We ran WC on a (001) slab of CsAlBr4 (cesium aluminum bromide) (space group Pnma, no. 62) (15.4 Å thick film) and found that its EA is 2.53 eV.